First-principles data

With DD-PBE0, we obtain for Ra₂SrS₃ (Immm) a calculated lowest direct bandgap of 3.888 eV. With r²SCAN+rVV10, we obtain for GeTe (Cmc2₁) (on the lattice of SiTe) a mean NN distance of 2.525 Å and an average distance from the Ge site to its 4 nearest neighbors of 2.525 Å. Calculations on LiAgZnBr₄ (I4̄) with GGA-PBEsol yield a Debye characteristic temperature from elastic data of 129.0 K. With SevenNet-l3i5+D3(BJ) (machine-learned potential), we obtain for BiTeF (P3m1) a stiffness matrix element C44 of 15.70 GPa and a Poisson's ratio from the Hill-averaged bulk and shear moduli of 0.335. With r²SCAN+D3(BJ), we obtain for CrIrTe (Cmcm) (+1.2% shear strain between [010] and [001]) a calculated band gap of 0.0 eV. Calculations on SrBaNBr (R3̄m) with PET-MAD-S 1.6+D3(BJ) (machine-learned potential) yield a stiffness matrix element C44 of 29.88 GPa, a Poisson's ratio from the Hill-averaged bulk and shear moduli of 0.246, an isotropic aggregate V_P of 4.026 km s⁻¹, a v_t (polycrystal) of 2.335 km s⁻¹ and a Debye characteristic temperature from elastic data of 259.0 K. Calculations on Nb₂MoPt (Fm3̄m) with GGA-PBEsol yield a density of states within about 0.2 eV of the Fermi energy of 1.230 states/eV per atom, an avg. Fermi velocity v_F of 3.475 10⁵ m/s, a modulus of rigidity (Hill average) of 48.90 GPa, a VRH Young's modulus of 137.2 GPa, a stiffness matrix element C11 of 260.2 GPa and a stiffness matrix element C12 of 224.8 GPa. With PET-OMat-S (machine-learned potential), we obtain for ordered Ba₀.₅Sr₀.₅AuP (Imm2) (remark: without LO-TO splitting) an ω_max(Γ) of 277 cm⁻¹. Calculations on MoRu₄Al₃ (P4/mmm) with r²SCAN+rVV10 yield a cell volume per atom of 14 Å³ per atom. Calculations on Mg₃Rh₃In (R3̄m) with r²SCAN yield a cell volume per atom of 17 Å³ per atom. With MS2, we obtain for NbNi₂ (I4/mmm) a density of states within about 0.2 eV of the Fermi energy of 0.510 states/eV per atom and an avg. Fermi velocity v_F of 3.748 10⁵ m/s. With PET-MAD-S 1.6 (machine-learned potential), we obtain for AgInZrSe3 (P21/m) a cell volume per atom of 25 Å³ per atom. With r²SCAN+SOC, we obtain for Mo3WN2 (Pmm2) (+2% uniaxial strain along [001]) a density of states within about 0.2 eV of the Fermi energy of 0.369 states/eV per atom, a strain energy of 6.936 meV per atom and a stress along the uniaxial loading direction (positive for tension) of 9.087 GPa. Calculations on TiTa₃Si₂ (Fmm2) (+1.5% biaxial strain in the (001) plane) with GGA-PBEsol (remark: without LO-TO splitting) yield an ω_max(Γ) of 419 cm⁻¹. Calculations on TiNbRu2 (P4/mmm) with AM05 yield an E_f of -0.4 eV per atom. With EAM (force field), we obtain for AuPd (I41/amd) a cell volume per atom of 16 Å³ per atom.